Computed values

r2SCAN+U, with HSE06's ε∞ gives MoTiGdO6 (P21/c) a static dielectric constant of 48.5.